Simulation summary

| compound | space group | system | functional | result |
|---|---|---|---|---|
| Cu2NiSc3 | Cmmm, no. 65 | under 2 GPa | GGA-PBEsol | density of states N(E) averaged over approximately E_F ± 0.2 eV 0.682 states/eV per atom |
| AlInSb2 | R3m, no. 160 | +1.5% isotropic strain within the (0001) plane | B3PW91 | calculated E_g 1.25 eV |